Calculated properties

r²SCAN run on amorphous InGaZnO_x (In/Ga/Zn molar ratio 3/1/2), In atom (bonded to 5 O; to 4 O without the defect; 3.71 Å from the defect) at an O vacancy holding one H (charge +1; as H on metal; the missing O was bonded to 3 In; nearest metals In at 2.0 Å, In at 2.3 Å, In at 2.5 Å, Zn at 3.6 Å and In at 3.7 Å) (remark: not checked against measurements; a learned potential made the glass; without the cell's charged background, about 0.2 eV higher per unit of positive charge; with the core hole its sign may differ) finished: initial-state ΔBE(In 1s) vs. the In mean in the defect-free film = -0.49 eV, In 1s BE shift (initial state only, same atom, defective minus pristine) = -0.57 eV
HSE06-D3(BJ)//r2SCAN+rVV10 run on NiCl2(10-14) with an extra NiCl2 formula unit, reaction Ni* + TMEDA(g) → Ni(TMEDA)* (TMEDA = tetramethylethylenediamine) at the added Ni atom (originally bonded to 4 Cl), A = 1.44 nm² per surface cell (remark: not checked against measurements) finished: reaction energy of the ligand uptake step = -2.35 eV